According to transition-state theory on rev-vdW-DF2//r²SCAN+rVV10, MoCl5 adsorbed on a full inhibitor layer of tris(dimethylamino)(methyl)silane (bound by SiMe(NMe2)3 + H* → SiC5H15N2* + C2H7N; 1.4 per nm²) on non-crystalline SiO₂ with 4.1 surface OH groups per square nanometer (A = 1.45 nm² per cell) (remark: not checked against measurements; one patch of a glass that a learned potential made; the adsorbed precursor is ionized, so this holds only at about one per cell; the slab has a lower form; with estimated vibrations) has an Arrhenius desorption activation energy of the intact molecule at 400 °C of 0.57 eV, a common logarithm of k_des in s⁻¹ for the molecularly adsorbed species leaving intact at 250 °C of 11.1, a common logarithm of k_des in s⁻¹ for the molecularly adsorbed species leaving intact at 400 °C of 12.3 and a common logarithm of k_des in s⁻¹ for the molecularly adsorbed species leaving intact at 550 °C of 13.1.